DFT results

formula & system & method & remark & result \\
\hline
hydroxylated α-cristobalite SiO$_{2}$(101) (single silanols, 4.9 OH/nm²) & Co atom (in a molecule with no bond to the surface; bonded to 5 C and Co; one of 2 alike) of intact adsorbed dicobalt hexacarbonyl tert-butylacetylene, areal coverage of 0.61 per square nanometer & PBEsol ΔSCF on r2SCAN+rVV10 geometries & not checked against measurements; less sure for a transition metal in a compound & core-level Co 2p3/2 binding-energy shift (relative to Co bonded to 5 C and Co in gaseous CCTBA) -0.38 eV \\
bare (10$\bar{1}$0) face of AlN & Co atom (in C12H10Co2O6; bonded to 5 C, and to Al of the surface) of reacted dicobalt hexacarbonyl tert-butylacetylene (rearranged), areal coverage of 0.59 per square nanometer & r2SCAN ΔSCF on r2SCAN+rVV10 geometries & not checked against measurements; other products may be lower; less sure, as electrons probably drifted into a level that the hole pulls down; less sure for a transition metal in a compound & core-level Co 2p3/2 binding-energy shift (relative to Co bonded to 5 C and Co in gaseous CCTBA) -1.03 eV; final-state (screening) part of the Co 2p3/2 shift (relative to Co bonded to 5 C and Co in gaseous CCTBA) -1.09 eV \\
bare Mo(110) & Co atom (in C11H10Co2O5; bonded to 4 C and Co, and to Mo of the surface) of the adsorbed product of the step CCTBA → CO* + C11H10Co2O5* (CCTBA dissociates at its Co-C bond), coverage 0.89 per nm² & PBEsol ΔSCF on r2SCAN+rVV10 geometries & not checked against measurements; the product may have lower forms; less sure for a transition metal in a compound & core-level Co 2p3/2 binding-energy shift (relative to Co bonded to 5 C and Co in gaseous CCTBA, after adding the adsorbate-free surface's work function) -2.83 eV \\
bare (110)-oriented copper surface & Co atom (in C6H5CoO; bonded to 6 C, and to 4 Cu of the surface) of the adsorbed product of the step CoCp(CO)2 → Co(C5H5)(CO)* + CO*, areal coverage of 0.93 per square nanometer & r2SCAN ΔSCF on r2SCAN+rVV10 geometries & not checked against measurements; the product may have lower forms; less sure for a transition metal in a compound & core-level Co 2p3/2 binding-energy shift (relative to Co bonded to 7 C in gaseous CoCp(CO)2, after adding the adsorbate-free surface's work function) -3.60 eV; initial-state part of the Co 2p3/2 shift (relative to Co bonded to 7 C in gaseous CoCp(CO)2, after adding the adsorbate-free surface's work function) -0.34 eV; final-state (screening) part of the Co 2p3/2 shift (relative to Co bonded to 7 C in gaseous CoCp(CO)2, after adding the adsorbate-free surface's work function) -3.26 eV \\